{"formula": "unsupported 6-cation-layer (001) slab cleaved from ferroelectric o-HfO2 (Pca21)", "case": "polar axis c, 1×2 cell, with 2 × (OH⁻ added on the positive face and H⁺ added on the negative face), doped with 1 Ti for Hf per 52 Å² cell, dopants in the middle layers", "xc": "r2SCAN on r2SCAN+rVV10 geometries", "remark": "not checked against measurements", "solution energy (taking up rutile TiO2 and giving off monoclinic HfO2) [eV per Ti]": 0.231}
{"formula": "a free-standing (-111) film of 6 cation layers cut from monoclinic (P21/c) ZrO2", "case": "bare, doped with 1 Ti for Zr per 44 Å² cell, dopants in the middle layers", "xc": "r2SCAN on r2SCAN+rVV10 geometries", "remark": "not checked against measurements", "solution energy (taking up rutile TiO2 and giving off monoclinic ZrO2) [eV per Ti]": 0.387, "magnitude of the change on doping in the vacuum-level step [eV]": 0.08}
{"formula": "unsupported 6-cation-layer (100) slab cleaved from ferroelectric o-Hf0.5Zr0.5O2 (Pca21)", "case": "polar axis c, Hf and Zr in alternate planes, 1×2 cell, bare, doped with 1 Ti for Hf per 51 Å² cell, dopants in the second cation layer at the face with the lower vacuum level before doping", "xc": "PBEsol on r2SCAN+rVV10 geometries", "remark": "not checked against measurements", "solution energy (taking up rutile TiO2 and giving off monoclinic HfO2) [eV per Ti]": -0.001, "change on doping in the vacuum-level step (face with the higher vacuum level before doping minus face with the lower vacuum level before doping) [eV]": -0.02}